Calculated properties

monoclinic Sn4Sr2Te5S [C2/m] by SOGGA => hole effective mass m_h* harmonically averaged over directions 0.110 m_e
trigonal Ga3InP3Sb [P3m1], (11-20) in-plane biaxial strain of +1.6%, no out-of-plane cell relaxation by r2SCAN+D3(BJ)-ATM+SOC => strain energy per atom 6.384 meV per atom, mean biaxial stress (tension positive) 2.632 GPa